Computed values

Calculations on monoclinic Ba2Bi2O2Te3 (C2/m) with optPBE-vdW (remark: doubtful) yield an average electron effective mass of 0.27 m₀.
Calculations on cubic CaHfIrGa (F-43m) with TM (remark: doubtful) yield an average electron effective mass of 0.78 m₀.
With PBEsol, we obtain for Ba3Hf2O7 (I4/mmm) an average electron effective mass of 0.49 m₀.
Calculations on monoclinic MgZnSi2Sb2As2 (C2) with PBEsol (remark: doubtful) yield an average electron effective mass of 0.07 m₀.
Calculations on a sheet of BiSeBr (P3m1) (1 layer) with rVV10 yield an average electron effective mass of 0.21 m₀.
With r2SCAN, we obtain for monoclinic ordered Si0.5Ge0.5C (Cm) an average electron effective mass of 0.46 m₀.
Calculations on trigonal CsLiTeCl6 (P312) with PBEsol yield an average electron effective mass of 1.74 m₀.
Calculations on a nanosheet of rhombohedral HfZr2S3Se3 (R3) (2 layers thick) with rVV10 yield an average electron effective mass of 0.46 m₀.
Calculations on VH4O2I2 (C2/m) with PBEsol (remark: doubtful) yield an average electron effective mass of 1.11 m₀.
Calculations on orthorhombic InGaSe3 (Cmc21) with HSEsol yield an average electron effective mass of 0.14 m₀.
With r2SCAN, we obtain for Cd5SSe2Te2 (Cm) an average electron effective mass of 0.10 m₀.
With PBEsol, we obtain for monoclinic Ag2SiTe3 (P21/c) an average electron effective mass of 0.50 m₀.
Calculations on a nanosheet of rhombohedral Mg2SeI2 (R-3m) (2 layers thick) with rev-vdW-DF2 yield an average electron effective mass of 0.32 m₀.
With PBEsol, we obtain for orthorhombic La2WN4 (Fddd) an average electron effective mass of 0.41 m₀.
Calculations on Cu2HgGeS3Se (Cm) with HISS yield an average electron effective mass of 0.15 m₀.
Calculations on orthorhombic InAl4P4Sb (Imm2) with r2SCAN yield an average electron effective mass of 0.38 m₀.
Calculations on a nanosheet of monoclinic Hf2ZrSnS8 (C2/m) (1 monolayer) with rVV10 yield an average electron effective mass of 0.37 m₀.
With r2SCAN, we obtain for CaZnO2 (Pnma) an average electron effective mass of 0.36 m₀.
With r2SCAN, we obtain for orthorhombic Ag3Zn6GaB2O12 (I222) an average electron effective mass of 0.26 m₀.
Calculations on a sheet of TiSnPtS6 (R3) (1 layer) with rVV10 yield an average electron effective mass of 1.00 m₀.
With LDA, we obtain for a nanosheet of orthorhombic InSb3S6 (Cmc21) (2 layers thick) an average electron effective mass of 0.28 m₀.
Calculations on a nanosheet of orthorhombic NaSnBr3 (Cmc21) (2 layers thick) with HISS yield an average electron effective mass of 0.39 m₀.
Calculations on a nanosheet of orthorhombic InSbTe3 (Pnma) (3 layers thick) with HSE06+D3(BJ) yield an average electron effective mass of 0.34 m₀.
Calculations on InGa5Te4S2 (Cm) with r²SCAN+D3(BJ) yield an average electron effective mass of 0.39 m₀.